α-cristobalite SiO2(101) with 4.9 Q³ silanols/nm², C atom (in C8H20HfN2; bonded to 2 H, N and C; C-N 1.47 Å, C-C 1.53 Å; one of 3 alike) of the adsorbed product of the step O-Hf(NEt2)3* + H → O-Hf(NEt2)2* + HNEt2 (earlier: Hf(NEt2)4 binds at O-H and loses NEt2 as HNEt2), surface coverage 0.61 nm⁻²
functional: r2SCAN on r2SCAN+rVV10 geometries
remark: the product may have lower forms
initial-state Bader charge of C (no core hole): 0.37 e
Bader charge on C in the core-hole state, including the charge of the hole: -0.72 e
Bader electrons gained by the adsorbate upon core-hole creation (overestimates the charge transfer): 0.08
full span of initial-state C 1s XPS shifts within the set of like atoms (highest − lowest): 0.12 eV

monoclinic HfO2, aluminum-copper pair (Al_Hf–Cu_i), charge +3, spin 1/2, about C1 symmetry, nucleus: Cu with 5 O at 1.80 to 2.36 Å, 1 Al at 2.53 Å and 1 Hf at 2.68 Å, part of the defect, 3.24 Å from the atom with the most spin
functional: HSE
remark: transition-metal guests' couplings missed their lab check
smallest-magnitude principal value of the ⁶³Cu hyperfine tensor: -0.84 MHz
⁶³Cu hyperfine A-tensor eigenvalue with the second-largest absolute value: 1.17 MHz
principal copper-63 hyperfine component of greatest magnitude: -4.82 MHz
A_iso^core(⁶³Cu): 0.24 MHz